According to scalar-relativistic PBE0, an isolated pair of neutral Ca and Kr atoms (lowest electronic state found, relative to the separate atoms) (remark: not checked against measurements) has an interaction energy (2 Å apart) of 4.678 eV, an interaction energy (2.2 Å apart) of 2.441 eV, an interaction energy (2.4 Å apart) of 1.338 eV, an interaction energy (2.6 Å apart) of 0.788 eV, an interaction energy (2.8 Å apart) of 0.498 eV and an interaction energy (3 Å apart) of 0.330 eV. According to scalar-relativistic Hartree-Fock, a free pair of neutral cobalt and tin atoms (lowest electronic state found, relative to the separated-atom limit) (remark: not checked against measurements) has an interaction energy (1.3 Å apart) of 45.44 eV, an interaction energy (1.4 Å apart) of 30.05 eV, an interaction energy (1.5 Å apart) of 20.23 eV, an interaction energy (1.6 Å apart) of 13.83 eV, an interaction energy (1.8 Å apart) of 6.322 eV and an interaction energy (2 Å apart) of 2.500 eV. At the scalar-relativistic r2SCAN level, an isolated pair of neutral Ca and Ge atoms (lowest electronic state found, relative to the separate atoms) (remark: not checked against measurements) shows an interaction energy (1.1 Å apart) of 68.97 eV, an interaction energy (1.2 Å apart) of 45.17 eV, an interaction energy (1.3 Å apart) of 29.67 eV, an interaction energy (1.4 Å apart) of 19.59 eV, an interaction energy (1.5 Å apart) of 13.00 eV and an interaction energy (1.6 Å apart) of 8.620 eV. At the scalar-relativistic CCSD(T) level, a free pair of neutral oxygen and cesium atoms (lowest electronic state found, relative to the separated-atom limit) (remark: not checked against measurements) shows an interaction energy (1.1 Å apart) of 42.32 eV, an interaction energy (1.2 Å apart) of 24.35 eV, an interaction energy (1.3 Å apart) of 13.55 eV, an interaction energy (1.4 Å apart) of 7.105 eV, an interaction energy (1.5 Å apart) of 3.259 eV and an interaction energy (1.6 Å apart) of 0.927 eV. According to scalar-relativistic MP2, a free pair of neutral calcium and zinc atoms (lowest electronic state found, relative to the separated-atom limit) (remark: not checked against measurements; less sure, as one determinant describes the pair poorly) has an interaction energy (0.3 Å apart) of 4369.2 eV, an interaction energy (1.3 Å apart) of 27.52 eV, an interaction energy (1.4 Å apart) of 19.76 eV, an interaction energy (1.5 Å apart) of 14.57 eV and an interaction energy (1.6 Å apart) of 10.95 eV. According to scalar-relativistic PBE0, a free pair of neutral rubidium and hafnium atoms (lowest electronic state found, relative to the separated-atom limit) (remark: not checked against measurements; lacks spin-orbit coupling, which matters here) has an interaction energy (1.1 Å apart) of 145.6 eV, an interaction energy (1.2 Å apart) of 96.89 eV, an interaction energy (1.3 Å apart) of 65.56 eV, an interaction energy (1.4 Å apart) of 44.83 eV, an interaction energy (1.5 Å apart) of 31.01 eV and an interaction energy (1.6 Å apart) of 21.45 eV. According to scalar-relativistic MP2, a free pair of neutral boron and chlorine atoms (lowest electronic state found, relative to the separated-atom limit) (remark: not checked against measurements) has an interaction energy (0.07 Å apart) of 10970.7 eV, an interaction energy (0.1 Å apart) of 6509.5 eV, an interaction energy (0.125 Å apart) of 4585.1 eV, an interaction energy (0.15 Å apart) of 3402.5 eV, an interaction energy (0.2 Å apart) of 2076.9 eV and an interaction energy (0.25 Å apart) of 1362.1 eV. At the scalar-relativistic LDA level, a free pair of neutral chlorine and lanthanum atoms (lowest electronic state found, relative to the separated-atom limit) (remark: not checked against measurements) shows an interaction energy (2 Å apart) of -3.595 eV and an interaction energy (2.2 Å apart) of -5.444 eV. According to scalar-relativistic CCSD(T), an isolated pair of neutral V and Ru atoms (lowest electronic state found, relative to the separate atoms) (remark: not checked against measurements) has an interaction energy (0.3 Å apart) of 6844.0 eV, an interaction energy (0.35 Å apart) of 4572.2 eV, an interaction energy (0.4 Å apart) of 3188.5 eV, an interaction energy (0.45 Å apart) of 2291.0 eV, an interaction energy (0.5 Å apart) of 1682.4 eV and an interaction energy (0.6 Å apart) of 955.3 eV. At the scalar-relativistic MP2 level, a free pair of neutral krypton and tantalum atoms (lowest electronic state found, relative to the separated-atom limit) (remark: not checked against measurements) shows an interaction energy (0.6 Å apart) of 1623.8 eV, an interaction energy (0.7 Å apart) of 910.0 eV, an interaction energy (0.8 Å apart) of 545.3 eV, an interaction energy (0.9 Å apart) of 340.2 eV and an interaction energy (1 Å apart) of 217.4 eV. According to scalar-relativistic CCSD(T), a free pair of neutral potassium and nickel atoms (lowest electronic state found, relative to the separated-atom limit) (remark: not checked against measurements) has an interaction energy (1.1 Å apart) of 40.40 eV, an interaction energy (1.2 Å apart) of 25.09 eV, an interaction energy (1.3 Å apart) of 15.28 eV, an interaction energy (1.4 Å apart) of 9.137 eV, an interaction energy (1.5 Å apart) of 5.551 eV and an interaction energy (2 Å apart) of 0.283 eV. At the scalar-relativistic PBE0 level, an isolated pair of neutral F and As atoms (lowest electronic state found, relative to the separate atoms) (remark: not checked against measurements) shows an interaction energy (0.15 Å apart) of 9931.4 eV, an interaction energy (0.2 Å apart) of 5699.9 eV, an interaction energy (0.25 Å apart) of 3654.4 eV, an interaction energy (0.3 Å apart) of 2418.1 eV, an interaction energy (0.35 Å apart) of 1635.6 eV and an interaction energy (0.4 Å apart) of 1139.6 eV. According to scalar-relativistic r2SCAN, a free pair of neutral selenium and lead atoms (lowest electronic state found, relative to the separated-atom limit) (remark: not checked against measurements; lacks spin-orbit coupling, which matters here) has an interaction energy (1.8 Å apart) of 3.408 eV, an interaction energy (2 Å apart) of -1.824 eV and an interaction energy (2.2 Å apart) of -3.884 eV. At the scalar-relativistic CCSD(T) level, a free pair of neutral sodium and zinc atoms (lowest electronic state found, relative to the separated-atom limit) (remark: not checked against measurements) shows an interaction energy (0.45 Å apart) of 894.1 eV, an interaction energy (0.5 Å apart) of 657.4 eV, an interaction energy (0.6 Å apart) of 378.2 eV, an interaction energy (0.7 Å apart) of 232.8 eV, an interaction energy (0.8 Å apart) of 144.2 eV and an interaction energy (0.9 Å apart) of 87.70 eV. According to scalar-relativistic r2SCAN, a free pair of neutral helium and palladium atoms (lowest electronic state found, relative to the separated-atom limit) (remark: not checked against measurements) has an interaction energy (1.3 Å apart) of 2.681 eV, an interaction energy (1.4 Å apart) of 1.461 eV, an interaction energy (1.5 Å apart) of 0.764 eV, an interaction energy (1.6 Å apart) of 0.376 eV, an interaction energy (1.8 Å apart) of 0.061 eV and an interaction energy (2 Å apart) of -0.010 eV. According to scalar-relativistic PBE0, an isolated pair of neutral Co and Re atoms (lowest electronic state found, relative to the separate atoms) (remark: not checked against measurements) has an interaction energy (0.7 Å apart) of 708.7 eV, an interaction energy (0.8 Å apart) of 393.7 eV and an interaction energy (0.9 Å apart) of 226.1 eV. At the scalar-relativistic CCSD(T) level, a free pair of neutral manganese and lutetium atoms (lowest electronic state found, relative to the separated-atom limit) (remark: not checked against measurements; less sure, as one determinant describes the pair poorly) shows an interaction energy (1.6 Å apart) of 7.020 eV and an interaction energy (1.8 Å apart) of 3.192 eV. According to scalar-relativistic LDA, a free pair of neutral cobalt and yttrium atoms (lowest electronic state found, relative to the separated-atom limit) (remark: not checked against measurements) has an interaction energy (0.6 Å apart) of 943.8 eV, an interaction energy (0.7 Å apart) of 525.4 eV, an interaction energy (0.8 Å apart) of 288.7 eV, an interaction energy (0.9 Å apart) of 163.1 eV, an interaction energy (1 Å apart) of 93.95 eV and an interaction energy (1.1 Å apart) of 53.79 eV. According to scalar-relativistic MP2, a free pair of neutral silicon and titanium atoms (lowest electronic state found, relative to the separated-atom limit) (remark: not checked against measurements) has an interaction energy (1.8 Å apart) of -0.457 eV and an interaction energy (2 Å apart) of -2.281 eV. According to scalar-relativistic r2SCAN, a free pair of neutral thallium and lead atoms (lowest electronic state found, relative to the separated-atom limit) (remark: not checked against measurements) has an interaction energy (1 Å apart) of 429.8 eV and an interaction energy (1.1 Å apart) of 276.3 eV. At the scalar-relativistic LDA level, a free pair of neutral carbon and technetium atoms (lowest electronic state found, relative to the separated-atom limit) (remark: not checked against measurements) shows an interaction energy (1 Å apart) of 25.55 eV, an interaction energy (1.1 Å apart) of 10.49 eV, an interaction energy (1.2 Å apart) of 1.779 eV, an interaction energy (1.3 Å apart) of -3.230 eV and an interaction energy (1.4 Å apart) of -6.107 eV. At the scalar-relativistic r2SCAN level, a free pair of neutral selenium and zirconium atoms (lowest electronic state found, relative to the separated-atom limit) (remark: not checked against measurements) shows an interaction energy (0.3 Å apart) of 8622.7 eV, an interaction energy (0.35 Å apart) of 5806.1 eV, an interaction energy (0.4 Å apart) of 4017.9 eV, an interaction energy (0.45 Å apart) of 2896.3 eV, an interaction energy (0.5 Å apart) of 2146.6 eV and an interaction energy (0.6 Å apart) of 1140.3 eV. According to scalar-relativistic PBE0, an isolated pair of neutral Mg and Ar atoms (lowest electronic state found, relative to the separate atoms) (remark: not checked against measurements) has an interaction energy (1.5 Å apart) of 11.08 eV, an interaction energy (1.6 Å apart) of 7.725 eV, an interaction energy (1.8 Å apart) of 3.937 eV, an interaction energy (2 Å apart) of 2.173 eV, an interaction energy (2.2 Å apart) of 1.290 eV and an interaction energy (2.4 Å apart) of 0.801 eV. At the scalar-relativistic LDA level, an isolated pair of neutral S and Xe atoms (lowest electronic state found, relative to the separate atoms) (remark: not checked against measurements) shows an interaction energy (1.2 Å apart) of 75.47 eV, an interaction energy (1.3 Å apart) of 50.43 eV, an interaction energy (1.4 Å apart) of 33.05 eV, an interaction energy (1.5 Å apart) of 21.23 eV, an interaction energy (1.6 Å apart) of 13.30 eV and an interaction energy (1.8 Å apart) of 4.650 eV.